Task: estimate the r2SCAN molecular dynamics result for the recoil ejection of NH from the surface of NH$_2$- and NH-terminated a-Si$_3$N$_4$ (rearranged structure) (single trajectory, recoil energy 10.53 eV, whole NH group kicked along the outward surface normal, 2 N–Si bonds to the surface, group's N atom 2.12 Å below the topmost atom, 1.16 nm² cell, 0 K) (remark: a learned potential made the glass).
Answer: spin magnetic moment within the atom-centered spheres of the NH at 4.76 fs into the trajectory 0.00 μB, spin magnetic moment within the atom-centered spheres of the NH at 10.19 fs into the trajectory 0.00 μB, spin magnetic moment within the atom-centered spheres of the NH at 16.77 fs into the trajectory 0.48 μB, spin magnetic moment within the atom-centered spheres of the NH at 24.98 fs into the trajectory 0.93 μB, spin magnetic moment within the atom-centered spheres of the NH at 33.95 fs into the trajectory 1.05 μB and spin magnetic moment within the atom-centered spheres of the NH at 44.98 fs into the trajectory 1.14 μB